DFT results

We ran r2SCAN on an O vacancy with added H near the interface of amorphous HfO2 on amorphous SiO2 (model 2) (0.3 Å into the amorphous HfO2 from interface 1) (remark: one site in one model; a lower structure may be missing; the passivant doesn't stay bonded at the defect; an unsure charge correction; not checked against measurements) and found that its binding energy versus interstitial H 3.9 Å into amorphous SiO2, positive if bound, p-type limit with EF at the a-HfO2 VBM is -0.26 eV.